Formula & Symmetry & System & Theory & Result \\
\hline
wurtzite gallium mononitride & P6_3mc & complex of Sn replacing Ga and Ca replacing Ga, charge +1, spin 1/2, about C1 symmetry, nucleus: Ga with 4 N at 1.92 to 1.95 Å, 1.95 Å from the atom with the most spin & r2SCAN on HSE06 geometries & e²qQ/h for ⁶⁹Ga 17.0 MHz; N↑ − N↓ in the atom's Voronoi cell -0.008 electrons \\
monoclinic gallium sesquioxide & - & complex of Zr replacing Ga and Li replacing Ga, charge +1, spin 1, on the Ga site with 4 O at a mean 1.84 Å and the Ga site with 6 O at a mean 2.00 Å, about C1 symmetry, nucleus: Ga with 6 O at 1.92 to 2.09 Å, 2.02 Å from the atom with the most spin & DFT-HSE06 & e²qQ/h for ⁶⁹Ga 13.0 MHz; nuclear quadrupole coupling asymmetry η 0.44; N↑ − N↓ in the atom's Voronoi cell -0.007 electrons; s-orbital spin population in the atom's PAW sphere -0.004 electrons; atomic p spin population ρp (PAW sphere) -0.007 electrons \\